Computed values

1. 3R-MoSe2 [R3m]: r²SCAN+D4 total magnetic moment per atom 0.0 μB per atom
2. Cs3AuSe2 [R-3c]: r²SCAN+rVV10 total magnetic moment per atom 0.0 μB per atom
3. NaPbO(OH) [P4/nmm]: r²SCAN+rVV10 total magnetic moment per atom 0.0 μB per atom
4. Na2Ga2O(BO3)2 [P312]: DFT (r2SCAN) total magnetic moment per atom 0.0 μB per atom
5. VNiB2 [Pnma]: DFT (r2SCAN) total magnetic moment per atom 0.0 μB per atom
6. Li2TiF6 [Fddd]: DFT (r2SCAN) total magnetic moment per atom 0.0 μB per atom
7. UTi2H6 [R3]: DFT (r2SCAN) total magnetic moment per atom 0.3 μB per atom
8. FeO(OH) [P1]: DFT (r2SCAN) total magnetic moment per atom 0.0 μB per atom
9. ZrO2 [Cmcm]: DFT (PBE) total magnetic moment per atom 0.0 μB per atom
10. Ti2NiCu [P21/m]: DFT (PBE) total magnetic moment per atom 0.0 μB per atom
11. BaBi2O6 [P-31m]: r²SCAN+rVV10 total magnetic moment per atom 0.0 μB per atom
12. MgMoAl4 [F-43m]: DFT (r2SCAN) total magnetic moment per atom 0.0 μB per atom
13. LaCrO4 [I41/amd]: DFT (r2SCAN) total magnetic moment per atom 0.0 μB per atom
14. Eu3GaO6 [Cmc21]: DFT (r2SCAN) total magnetic moment per atom 1.8 μB per atom
15. CrCoRu2P2 [Pmn21]: DFT-LDA total magnetic moment per atom 0.0 μB per atom
16. LiCuSc2Se4 [R3m]: DFT (r2SCAN) total magnetic moment per atom 0.0 μB per atom